First-principles data

r2SCAN run on HfZrO4 (Pc), La on Zr's site next to a vacancy of O, on the O site with 1 Hf + 2 Zr neighbours at a mean 2.11 Å, net spin 1 μB at charge +2 and 0 μB at charge +1 (remark: one charge would lose its carrier to a band) finished: ΔQ in the one-dimensional configuration coordinate diagram (+2/+1) = 2.65 amu^½ Å, maximum ionic displacement between the +2 and +1 charge states = 0.23 Å
HSE06 run on zinc-blende GaAs (F-43m), interstitial As, net spin 0 μB at charge +1 and 1 μB at charge 0, in a metastable form at charge 0 finished: ΔQ in the one-dimensional configuration coordinate diagram (+1/0) = 13.49 amu^½ Å, maximum ionic displacement between the +1 and 0 charge states = 0.76 Å
DD-r2SCAN run on α-Al2O3 (R-3c), F on O's site next to a vacancy of O, net spin 1 μB at charge 0 and 0 μB at charge -1 finished: ΔQ in the one-dimensional configuration coordinate diagram (0/-1) = 1.58 amu^½ Å, maximum ionic displacement between the 0 and -1 charge states = 0.17 Å
HSE06 run on interstitial-type O defect near the boundary of non-crystalline HfO2 on non-crystalline In2O3, 1.0 Å into the amorphous In2O3 from interface 1, bonded to 1 Hf + 2 In at charge +2, bonded to 2 Hf + 2 In at charge -2 (remark: one site in one model; one charge is only metastable; the glass itself may hold the carrier; the defect moves or rebonds away from this site; not converged with the cell's size; its depth differs with its charge; this method missed its lab check; includes rebonding) finished: ΔQ = (Σ m_i ΔR_i²)^½ between charge states 0 and -1 = 27.3 amu^½ Å
DD-r2SCAN run on monoclinic hafnium(IV) oxide (#14), interstitial H atom paired with an O self-interstitial, net spin 1 μB at charge 0 and 0 μB at charge -1 (remark: one charge is never the lowest (negative U)) finished: ΔQ in the one-dimensional configuration coordinate diagram (0/-1) = 3.60 amu^½ Å, maximum ionic displacement between the 0 and -1 charge states = 0.20 Å
HSE06 run on vacant N site near the interface of SiO2 on both polar faces of GaN, 0.7 Å into the GaN from interface 2, the N face, (000-1), of GaN against SiO2, at a site bonded to 3 Ga + 1 Si (remark: one site in one model; the defect moves or rebonds away from this site; includes a wider rearrangement of the stack; this method missed its lab check; includes rebonding) finished: ΔQ = (Σ m_i ΔR_i²)^½ between charge states +3 and +1 = 12.4 amu^½ Å
HISS run on zircon-type hafnium(IV) silicate, vanadium replacing Hf, net spin 1 μB at charge 0 and 2 μB at charge -1 finished: ΔQ in the one-dimensional configuration coordinate diagram (0/-1) = 2.54 amu^½ Å, maximum ionic displacement between the 0 and -1 charge states = 0.34 Å
DD-r2SCAN run on anatase titanium(IV) oxide (#141), Ti vacancy defect, net spin 2 μB at charge 0 and 1 μB at charge -1, in a metastable form at charge 0 (remark: one charge is never the lowest (negative U)) finished: ΔQ in the one-dimensional configuration coordinate diagram (0/-1) = 8.32 amu^½ Å, maximum ionic displacement between the 0 and -1 charge states = 1.45 Å
HSE06+D3(BJ) run on S vacancy near the interface between amorphous SiO2 and monolayer MoS2, SiO2 on top, 1.5 Å into the monolayer MoS2 from interface 2, at a site bonded to 3 Mo (remark: one site in one model; one charge is only metastable; a nearby site is lower; the defect moves or rebonds away from this site; includes a wider rearrangement of the stack; not converged with the cell's size; a broken-symmetry spin state; this method missed its lab check) finished: ΔQ = (Σ m_i ΔR_i²)^½ between charge states -1 and -2 = 19.5 amu^½ Å
r2SCAN run on low quartz (silicon(IV) oxide), C replacing Si paired with an O vacancy defect, net spin 0 μB at charge +2 and 1 μB at charge +1, in a metastable form at charge +1 (remark: one charge is never the lowest (negative U); an unsure charge correction) finished: ΔQ in the one-dimensional configuration coordinate diagram (+2/+1) = 2.60 amu^½ Å, maximum ionic displacement between the +2 and +1 charge states = 0.39 Å
HSE06 run on rutile tin(IV) oxide (#136), Ca replacing Sn, net spin 1 μB at charge -1 and 0 μB at charge -2 finished: ΔQ in the one-dimensional configuration coordinate diagram (-1/-2) = 3.07 amu^½ Å, maximum ionic displacement between the -1 and -2 charge states = 0.16 Å
HSE06 run on Zn_Hf near the a-HfO2/a-InGaZn4O7 interface, 5.9 Å into the amorphous HfO2 from interface 1, at a site bonded to 6 O (remark: one site in one model; a metastable level; includes a wider rearrangement of the stack; involves a charge at which the stack's own anions bond to each other; not converged with the cell's size; this method missed its lab check; includes rebonding) finished: ΔQ = (Σ m_i ΔR_i²)^½ between charge states 0 and -1 = 33.8 amu^½ Å